Calculated properties

Task: estimate the r2SCAN result for Mg3PdAu5Zn3 (Imm2) (remark: doubtful: the cell and its end members may not have kept one structure).
Answer: energy relative to the composition-weighted average of MgPd2Zn and MgAu2Zn in their I4/mmm forms 0.054 meV per atom

Q: What does optB88-vdW give for Mg3Pd2Au4Zn3 (Imm2) (remark: doubtful: it includes the strain energy of another functional's geometry)?
A: The energy relative to the composition-weighted average of MgPd2Zn and MgAu2Zn in their I4/mmm forms is 3.755 meV per atom.